DFT results

* Hf2MoIn [P4/mmm]: r²SCAN-L density of states within about 0.2 eV of the Fermi energy 0.541 states/eV per atom, ⟨vF⟩ 4.203 10⁵ m/s
* Hf2Sb [I4/mmm]: r2SCAN density of states within about 0.2 eV of the Fermi energy 0.790 states/eV per atom, ⟨vF⟩ 3.154 10⁵ m/s, ħω_p (directional average) 3.574 eV, basal-plane Drude plasma energy ħω_p 3.286 eV, Drude plasma frequency for light polarized along c 4.090 eV, bulk resistivity × MFP, directional mean 14.83 10⁻¹⁶ Ω m²
* TiTaAl2 [Cmmm]: rev-vdW-DF2 density of states within about 0.2 eV of the Fermi energy 0.620 states/eV per atom, ⟨vF⟩ 4.310 10⁵ m/s
* Ta2GaC [R3m]: PBEsol density of states within about 0.2 eV of the Fermi energy 0.344 states/eV per atom, ⟨vF⟩ 5.521 10⁵ m/s